DFT results

At the rVV10 level, triclinic C₁₅H₃₀InN₃O₃S₃ [P-1] (under 1.5 GPa pressure) (remark: doubtful) shows a hole conductivity effective mass (directional harmonic mean) of 5.193 mₑ.
At the MGGAC level, CsInZnF6 [P312] (remark: doubtful) shows a hole conductivity effective mass (directional harmonic mean) of 6.501 mₑ.
According to HSE06, monoclinic ScNa₂SbS₄ [P2/m] (remark: doubtful) has a hole conductivity effective mass (directional harmonic mean) of 0.735 mₑ.
According to LDA, monoclinic Pb₃STeSe [C2/m] ((100) biaxial strain, ε = -1.2%) has a hole conductivity effective mass (directional harmonic mean) of 0.116 mₑ.
According to PBEsol, orthorhombic NiZnO₂ [Pmmm] (remark: doubtful) has a hole conductivity effective mass (directional harmonic mean) of 1.479 mₑ.
At the PBEsol level, rhombohedral Bi₂Au₃La₃AsH₃ [R3] shows a hole conductivity effective mass (directional harmonic mean) of 0.188 mₑ, a Voigt–Reuss–Hill shear modulus of 39.38 GPa, a Hill Young's modulus E_H of 100.8 GPa, an elastic modulus C11 of 154.1 GPa and an elastic modulus C12 of 58.42 GPa.
At the AM05 level, rhombohedral AgCa₂LiCl₆ [R3] ((0001) biaxial strain, ε = +1%) shows a hole conductivity effective mass (directional harmonic mean) of 3.383 mₑ, a total energy per atom referenced to zero strain of 0.615 meV/atom and a mean in-plane normal stress in the tension-positive convention of 0.403 GPa.
At the TASK level, Cs2KRbMg2Cd2Sb4 [Fmm2] (+1.2% uniaxial strain along [100]) shows a hole conductivity effective mass (directional harmonic mean) of 0.467 mₑ.
According to PBEsol, HP-Bi₂O₃ (remark: doubtful) has a hole conductivity effective mass (directional harmonic mean) of 1.200 mₑ.
At the GFN1-xTB (tight binding) level, alpha-Si₃N₄ [P31c] (sheared by +3.6% between the [0001] and [11-20] axes) (remark: doubtful) shows a hole conductivity effective mass (directional harmonic mean) of 2.480 mₑ.
According to PBEsol, trigonal BiK₃As₆Se₁₂ [P-3] has a hole conductivity effective mass (directional harmonic mean) of 1.424 mₑ.
At the PBEsol level, Ta2SnO6 [C2/c] (-4.5% biaxial strain in the (010) plane, other dimensions held) shows a hole conductivity effective mass (directional harmonic mean) of 0.842 mₑ and a mean in-plane normal stress in the tension-positive convention of -13.95 GPa.
At the rVV10 level, C16H28CuN2O2 [C2/c] (-0.75% biaxial strain in the (100) plane) (remark: doubtful) shows a hole conductivity effective mass (directional harmonic mean) of 5.304 mₑ.
According to GLLB-SC, tetragonal HgZn₂S₂Te [I-4m2] (under 3 GPa pressure) has a hole conductivity effective mass (directional harmonic mean) of 0.224 mₑ.
At the rVV10 level, triclinic C₈H₆N₂O₂Se₄ [P-1] shows a hole conductivity effective mass (directional harmonic mean) of 0.399 mₑ.
At the TASK level, C2H6N10O2 [P-1] (remark: doubtful) shows a hole conductivity effective mass (directional harmonic mean) of 5.451 mₑ.